DFT results

Compound	Symmetry	Method	Remark	Result
Mg2Zn7	R-3m, rhombohedral	r²SCAN	metallic, and in good metals electrons carry most of the heat	bulk over shear modulus 2.03; longitudinal sound speed 4.65 km/s; transverse sound speed 2.53 km/s; mean sound speed 2.83 km/s; Debye temperature 335 K; minimum lattice thermal conductivity 0.85 W/(m K)
AmMnOTe2	C2/m, monoclinic	r²SCAN	-	field gradient Vzz (O) 3.12 ×10²¹ V/m²; field gradient's asymmetry (O) 0.14; quadrupole coupling size (O) 1.93 MHz; highest NQR line (O) 0.577 MHz